## FeSb2 (Pnnm, no. 58), (001) slab, thickness t = 7.8 Å
PBEsol results
remark: doubtful
surface formation energy: 1.30 J m⁻²

## BeZn3Se4 (R3m), (11-20) surface, 5.8 Å film
HSE06 results
computed minimum direct band gap: 3.186 eV

## Be2Sn2PAs3 (C2, no. 5)
r2SCAN+D3(BJ) results
computed maximum bandgap in the neighbourhood of the Fermi energy: 0.971 eV
computed ε(lowest unoccupied) − ε(highest occupied): 0.971 eV

## 1T-Ta2CS2 (P-3m1, no. 164)
PET-OMAD-S (machine-learned potential) results
remark: doubtful: it includes the strain energy of another functional's geometry
formation energy per atom: -1.02 eV per atom